crystal; symmetry; case; theory; remark; formation energy per atom [eV/atom]; observed
SrCaC2H4O6Cl2; Cm; -; GGA-PBE; doubtful: it includes the strain energy of another functional's geometry; -1.67; -
ordered Hf₀.₂₅Zr₀.₇₅Se₂; C222, No. 21; -; DFT-LDA; -; -1.21; -
NiCoAsP; Pmm2, No. 25; -; LAK; doubtful: it includes the strain energy of another functional's geometry; -0.12; -
10H-lead diiodide; -; nanosheet, 1 layer; PBE+D3(BJ); -; -0.86; -
PtPdGeSi; Pmn21; -; DFT-LDA; doubtful: it includes the strain energy of another functional's geometry; -0.61; -
W₃Nb₂; Fmmm, No. 69; -; MACE-MPA-0 (machine-learned potential); -; -0.05; -
LiNa₅; P3̄m1, No. 164; -; PET-MAD-S 1.6 (machine-learned potential); -; 0.02; -
Al₂GaIn₃As₂Sb₄; C2, No. 5; -; MACE-MPA-0 (machine-learned potential); -; 0.03; -
SnSi₄Ge₃C₂; Imm2, No. 44; -; DFT-LDA; doubtful: it includes the strain energy of another functional's geometry; 0.29; -
rock-salt strontium monotelluride; Fm3̄m, No. 225; -; r2SCAN+D4; doubtful: it includes the strain energy of another functional's geometry; -2.04; -
Si₂As₃PO₁₄; P1, No. 1; -; MACE-MPA-0 (machine-learned potential); -; -1.81; -
RbKBa6; P-6m2; -; r²SCAN; -; 0.13; -
Pt₂CsSe₃; R3̄m, No. 166; -; LAK; -; -0.83; -
In3GaSb4; P-43m; -; DFT-LDA; -; -0.08; -
Ge₄SnSiN₈; R3m, No. 160; -; PET-OMat-S (machine-learned potential); -; -0.03; -
Mg6Zn2Te7Se; Imm2; -; optB88-vdW; doubtful: it includes the strain energy of another functional's geometry; -0.70; -
V2CoNiSi8; C2/m; -; GGA-PBE; -; -0.25; -
Al₄PAs₂Sb; P4̄2m, No. 111; -; r²SCAN; -; -0.53; -
CuAg3I4; P-43m; -; GGA-PBEsol; -; -0.33; -
CoMnSb₄; P2/m, No. 10; -; SevenNet-l3i5 (machine-learned potential); -; -0.11; -
antifluorite lithium sulphide; Fm3̄m, No. 225; -; GGA-PBE; -; -1.36; formation enthalpy -441.4 kJ/mol (298.15 K)
Al₂Hf₅C₃; R3̄m, No. 166; -; rVV10; doubtful: it includes the strain energy of another functional's geometry; -0.73; -
ZrTiBa₂O₆; P4/mmm, No. 123; -; MACE-MPA-0 (machine-learned potential); -; -3.29; -
BiSn₂Sb₃Te₈; Pm, No. 6; -; r2SCAN+rVV10; doubtful: it includes the strain energy of another functional's geometry; -0.20; -